Computed values

triclinic InBiSb₆Te₁₂ (No. 1) was studied in r2SCAN+D3(BJ), where its lattice constant a equals 4.293 Å, its lattice constant b equals 7.424 Å and its lattice constant c equals 20.74 Å. Zn substituting for Si in IrNiSi (F-43m) (1 in 8) was studied in DFT-r2SCAN, where its lattice constant a equals 5.460 Å, its mean distance from the doped site to its 8 nearest neighbours equals 2.423 Å and its change in volume per atom equals 0.960 %. Within DFT-HSE06, an iridium atom occupying a tungsten lattice site in monoclinic WBaO₄ (No. 15) (1 of 4 replaced) is found to have a lattice constant a of 5.656 Å, a lattice constant c of 12.77 Å, a mean distance from the doped site to its 4 nearest neighbours of 1.791 Å and a change in volume per atom of 0.343 %. Within r2SCAN+D3(BJ), an antimony atom occupying a selenium lattice site in monoclinic TeOSe (No. 11) (1 of 8 replaced) is found to have a lattice constant a of 4.344 Å, a lattice constant b of 3.754 Å, a lattice constant c of 7.877 Å, a mean distance from the doped site to its 2 nearest neighbours of 2.876 Å and a change in volume per atom of 2.671 %. Within DFT-r2SCAN, a sulfur atom occupying a nitrogen lattice site (next to 1 Al and 3 Ga) in tetragonal Al₂Ga₅InN₈ (No. 115) (1 of 16 replaced) is found to have a lattice constant a of 6.500 Å, a lattice constant c of 4.596 Å, a mean distance from the doped site to its 4 nearest neighbours of 2.306 Å and a change in volume per atom of 4.631 %. CdHg2Zn3Se6 (Pmm2) was studied in DFT-r2SCAN, where its lattice constant a equals 4.155 Å, its lattice constant b equals 4.158 Å and its lattice constant c equals 17.95 Å. Au substituting for Si in 2H-SiC (P63mc) (6.25% Au) was studied in DFT-r2SCAN, where its lattice constant a equals 3.102 Å, its lattice constant c equals 5.104 Å, its mean distance from the doped site to its 4 nearest neighbours equals 2.145 Å and its change in volume per atom equals 2.885 %. Within DFT-r2SCAN, monoclinic ZnCdMgO₃ (No. 10) is found to have a lattice constant a of 5.439 Å, a lattice constant b of 3.128 Å and a lattice constant c of 7.654 Å. tetragonal Ga₄PdIr₃Y₂ (No. 115) was studied in DFT-r2SCAN, where its lattice constant a equals 4.145 Å and its lattice constant c equals 10.44 Å. Within DFT-r2SCAN, ScTi2VO6 (R3) is found to have a lattice constant a of 5.150 Å and a lattice constant c of 13.93 Å. Within DFT-PBEsol, NiGa2O4 (I41/amd) is found to have a lattice constant a of 5.885 Å and a lattice constant c of 8.316 Å. Within DFT-PBEsol, monoclinic Bi₂In₂Cu (No. 15) is found to have a lattice constant a of 6.441 Å, a lattice constant b of 12.07 Å and a lattice constant c of 6.362 Å. Within DFT-r2SCAN, Br substituting for I in Cs2ScTlI6 (R-3) (1 in 18) is found to have a lattice constant a of 8.827 Å, a lattice constant c of 20.75 Å, a mean distance from the doped site to its nearest neighbour of 2.622 Å and a change in volume per atom of -1.366 %. Pd substituting for V in InVO4 (Cmcm) (1 in 6) was studied in DFT-HSE06, where its lattice constant a equals 5.830 Å, its lattice constant b equals 8.401 Å, its lattice constant c equals 6.700 Å, its mean distance from the doped site to its 4 nearest neighbours equals 1.844 Å and its change in volume per atom equals 0.389 %. Within DFT-HSE06, Rb2KRhCl6 (P-3m1) is found to have a lattice constant a of 7.194 Å and a lattice constant c of 7.632 Å. Within DFT-r2SCAN, Co2Ni3 (I4/mmm) is found to have a lattice constant a of 2.439 Å, a lattice constant c of 17.78 Å, a density of 9.228 g/cm³, a mean distance to the nearest neighbour of 2.439 Å and a shortest distance between two atoms of 2.439 Å. As measured, Co0.4Ni0.6 (alloy, Fm-3m) has a density of 9 g/cm³ (film, electrodeposited).